DFT results

At the DFT (PBEsol) level, rubidium incorporated on the barium sublattice (Rb_Ba) (site 2 of 2) in 9R-BaRuO₃ (1 in every 6 substituted) shows a substitution energy of 2.91 eV.